Calculated properties

With r2SCAN, we obtain for a Zn atom (bonded to 4 O; 2.99 Å from the defect) at an O vacancy (charge 0; the missing O was bonded to 1 In, 1 Ga and 1 Zn; nearest metals In at 1.4 Å, Ga at 1.6 Å, Zn at 2.3 Å, Zn at 2.8 Å and Zn at 3.0 Å) in amorphous form of InGaZnO4 (remark: not checked against measurements; a learned potential made the glass; with the core hole its sign may differ) a Zn 1s binding energy shift in the initial-state approximation, relative to the Zn mean in the pristine film of -0.25 eV and a Zn 1s binding energy shift without final-state effects, relative to the same atom in the absence of the defect of 0.23 eV.
With r2SCAN, we obtain for a Zn atom (bonded to 4 O; 3.98 Å from the defect) at an O vacancy holding one H (charge +1; as H on metal; the missing O was bonded to 1 In, 1 Ga and 2 Zn; nearest metals Zn at 2.0 Å, Zn at 2.0 Å, In at 2.2 Å, Ga at 2.5 Å and Zn at 3.4 Å) in amorphous In-Ga-Zn oxide (In:Ga:Zn = 1:1:2) (remark: not checked against measurements; a learned potential made the glass; without the cell's charged background, about 0.2 eV higher per unit of positive charge; with the core hole its sign may differ) a Zn 1s binding energy shift in the initial-state approximation, relative to the Zn mean in the pristine film of -0.04 eV and a Zn 1s binding energy shift without final-state effects, relative to the same atom in the absence of the defect of 0.04 eV.
Calculations on a Zn atom (bonded to 4 O; 3.81 Å from the defect) at an O vacancy holding two H (charge 0; as two H on metals; the missing O was bonded to 1 Ga and 3 Zn; nearest metals Zn at 2.0 Å, Zn at 2.1 Å, Ga at 2.6 Å, Zn at 2.8 Å and Zn at 3.3 Å) in a-In–Ga–Zn–O with cation ratio In:Ga:Zn = 1:3:6 with r2SCAN (remark: not checked against measurements; a learned potential made the glass; with the core hole its sign may differ) yield a Zn 1s binding energy shift in the initial-state approximation, relative to the Zn mean in the pristine film of 0.33 eV and a Zn 1s binding energy shift without final-state effects, relative to the same atom in the absence of the defect of 0.53 eV.
With r2SCAN, we obtain for a Zn atom (bonded to 4 O; 3.08 Å from the defect) at an O vacancy holding two H (charge +2; as one H on metal and a hydroxyl; the missing O was bonded to 3 In and 1 Zn; nearest metals Zn at 2.1 Å, In at 2.1 Å, In at 2.2 Å, In at 2.7 Å and Zn at 2.8 Å) in amorphous In-Zn oxide (In:Zn = 1:3) (remark: not checked against measurements; a learned potential made the glass; without the cell's charged background, about 0.2 eV higher per unit of positive charge; with the core hole its sign may differ) a Zn 1s binding energy shift in the initial-state approximation, relative to the Zn mean in the pristine film of 0.08 eV and a Zn 1s binding energy shift without final-state effects, relative to the same atom in the absence of the defect of 0.06 eV.